{"compound": "gas-phase ion-pair formation e⁻ + GeMeI2 → GeI2⁻ + CH3⁺ + e⁻", "method": "B2GP-PLYP-D3(BJ)//ωB97X-D3(BJ)", "remark": "not checked against measurements", "thermochemical onset at 0 K [eV]": 9.34}
{"compound": "gas-phase ion-pair formation e⁻ + BMe(NEtMe) → B(NEtMe)⁺ + CH3⁻ + e⁻", "method": "B2GP-PLYP-D3(BJ)//ωB97X-D3(BJ)", "remark": "not checked against measurements", "thermochemical onset at 0 K [eV]": 10.93}
{"compound": "gas-phase dissociative electron attachment e⁻ + nPrOH → nPr⁻ + OH", "system": "parent molecule: 1-propanol", "method": "CCSD(T)//ωB97X-D3(BJ)", "remark": "not checked against measurements", "thermochemical onset at 0 K [eV]": 3.99}
{"compound": "EI fragmentation MgCl(NCO) + e⁻ → [NCO]⁺ + MgCl + 2e⁻ (gas phase)", "method": "ωB97M-V//ωB97X-D3(BJ)", "remark": "not checked against measurements", "thermochemical onset at 0 K [eV]": 16.42}
{"compound": "dissociative ionization of gaseous RhI₃ into RhI₂ + I⁺ + 2 e⁻ by electron impact", "method": "CCSD(T)//ωB97X-D3(BJ)", "remark": "not checked against measurements; some of this molecule's thresholds have a large triples correction; includes a large, rough spin-orbit shift; a ground state's spin is unsure", "thermochemical onset at 0 K [eV]": 12.00}
{"compound": "electron-impact dissociative attachment of TaH₅ gas forming TaH₄ and H⁻", "method": "B2GP-PLYP-D3(BJ)//ωB97X-D3(BJ)", "remark": "not checked against measurements", "thermochemical onset at 0 K [eV]": 2.10}
{"compound": "the gas-phase dissociative ionization e⁻ + C2F4 → C2F3⁺ + F + 2 e⁻", "system": "parent molecule: tetrafluoroethylene", "method": "r²SCAN-D4//ωB97X-D3(BJ)", "remark": "a ground state's spin is unsure", "thermochemical onset at 0 K [eV]": 15.01}
{"compound": "gas-phase ion-pair formation e⁻ + PH(NHMe)2 → P(NHMe)2⁺ + H⁻ + e⁻", "method": "B2GP-PLYP-D3(BJ)//ωB97X-D3(BJ)", "remark": "not checked against measurements", "thermochemical onset at 0 K [eV]": 8.18}
{"compound": "gas-phase dissociative electron attachment e⁻ + 1,3-C4H6 → CH2CHCCH2⁻ + H", "system": "parent molecule: 1,3-butadiene", "method": "PBE0-D3(BJ)//ωB97X-D3(BJ)", "remark": "not checked against measurements", "thermochemical onset at 0 K [eV]": 3.48}
{"compound": "the gas-phase ion-pair formation e⁻ + CF3CH2I → CF3CH2⁺ (rearranged) + I⁻ + e⁻", "system": "parent molecule: 1,1,1-trifluoro-2-iodoethane", "method": "B2GP-PLYP-D3(BJ)//ωB97X-D3(BJ)", "remark": "not checked against measurements", "thermochemical onset at 0 K [eV]": 8.32}
{"compound": "electron-impact ion-pair formation from gas-phase Sr(O₂CH) giving Sr⁺ + O₂CH⁻", "method": "ωB97M-V//ωB97X-D3(BJ)", "remark": "not checked against measurements", "thermochemical onset at 0 K [eV]": 6.92}
{"compound": "the gas-phase dissociative electron attachment e⁻ + CuCl(OH2) → Cu(OH2)⁻ (as loosely held pieces) + Cl", "method": "r²SCAN-D4//ωB97X-D3(BJ)", "remark": "not checked against measurements", "thermochemical onset at 0 K [eV]": 3.40}
{"compound": "the gas-phase dissociative ionization e⁻ + TaO2(OH) → TaO(OH)⁺ + O + 2 e⁻", "method": "PBE0-D3(BJ)//ωB97X-D3(BJ)", "remark": "not checked against measurements", "thermochemical onset at 0 K [eV]": 14.06}
{"compound": "N–B bond cleavage on electron attachment to gas-phase BN giving B⁻ and neutral N", "system": "parent molecule: boron mononitride", "method": "ωB97M-V//ωB97X-D3(BJ)", "remark": "not checked against measurements", "thermochemical onset at 0 K [eV]": 4.24}
{"compound": "gas-phase ion-pair formation e⁻ + HfCp2H → HfCp2⁺ + H⁻ + e⁻", "method": "r²SCAN-D4//ωB97X-D3(BJ)", "remark": "not checked against measurements", "thermochemical onset at 0 K [eV]": 7.99}
{"compound": "electron-impact polar dissociation of Ir(N₂) gas to Ir⁻ + N₂⁺", "method": "r²SCAN-D4//ωB97X-D3(BJ)", "remark": "not checked against measurements", "thermochemical onset at 0 K [eV]": 15.29}